Computed values

At the r²SCAN+U level, MgCo4(P2O7)4 in P1, #1 shows a saturation magnetic polarisation Js of 0.050 T.